Calculated properties

## CaHf₄N₅ (R-3m, rhombohedral), Va_N⁰
r2SCAN results
change of the net moment by a vacancy: 0.00 μB

## FeGa₄Rh₅ (P4/mmm, tetragonal), Va_Rh⁰
r2SCAN+rVV10 results
change of the net moment by a vacancy: 0.00 μB

## AuInZr (F-43m, cubic), Va_In⁰
r2SCAN+rVV10 results
change of the net moment by a vacancy: 3 μB

## pseudowollastonite-type strontium metasilicate, Va_O⁰
r2SCAN0 results
change of the net moment by a vacancy: 0.00 μB

## La3Au4Al4 (Immm), neutral Al vacancy
r2SCAN results
change of the net moment by a vacancy: 0.00 μB

## In₄Te₃ (tetraindium tritelluride) (Pnnm, orthorhombic), Va_Te⁰
r2SCAN+rVV10 results
change of the net moment by a vacancy: 0.00 μB

## Ag₃BiTe₄ (P-1, triclinic), Va_Ag⁰
r2SCAN+rVV10 results
change of the net moment by a vacancy: 0.00 μB

## CoFeNi₃ (Cmcm, orthorhombic), Va_Ni⁰
r2SCAN results
change of the net moment by a vacancy: -0.69 μB

## tetragonal barium tungstate, Va_O⁰
r2SCAN results
change of the net moment by a vacancy: 0.00 μB

## Mg₂O₈Ti₃ (P6₃mc, hexagonal), Va_O⁰
r2SCAN results
change of the net moment by a vacancy: 1.86 μB

## CuGaTeS (Cc), neutral S vacancy
r2SCAN results
change of the net moment by a vacancy: 0.00 μB

## CaB2O4 (Pbcn), neutral O vacancy
r2SCAN results
change of the net moment by a vacancy: 0.00 μB

## Ga₅Ir₃ (P-4n2, tetragonal), Va_Ir⁰
r2SCAN results
change of the net moment by a vacancy: 0.00 μB

## Cu2HgSiS4 (Pmn21), neutral S vacancy
r2SCAN+rVV10 results
change of the net moment by a vacancy: 0.00 μB

## Ga₂GdO₆Y (Pmc2₁, orthorhombic), Va_Y⁰
r2SCAN results
change of the net moment by a vacancy: 1 μB

## N₃ZnZr₄ (P6₃/mmc, hexagonal), Va_Zn⁰
r2SCAN results
change of the net moment by a vacancy: 0.00 μB

## W₂N₃ (ditungsten trinitride) (Cm, monoclinic), Va_N⁰
r2SCAN results
change of the net moment by a vacancy: 1.01 μB

## TlV4O10 (C2/m), neutral O vacancy
r2SCAN results
change of the net moment by a vacancy: 1.11 μB

## Ni₃O₄ (Cmmm, orthorhombic), Va_Ni⁰
r2SCAN+U results
change of the net moment by a vacancy: 0.00 μB

## MoN₂Y (Pnma, orthorhombic), Va_N⁰
r2SCAN results
change of the net moment by a vacancy: 0.00 μB

## LuO₄W (P2/c, monoclinic), Va_O⁰
r2SCANh results
change of the net moment by a vacancy: 0.00 μB

## AsAu₃Ca₂ (Cmce, orthorhombic), Va_Ca⁰
r2SCAN results
change of the net moment by a vacancy: 0.00 μB

## olivine-type CaGeMnO₄, Va_O⁰
r2SCAN+U results
change of the net moment by a vacancy: 0.00 μB

## O₆RhSc₃ (R-3, rhombohedral), Va_O⁰
r2SCAN results
change of the net moment by a vacancy: 0.00 μB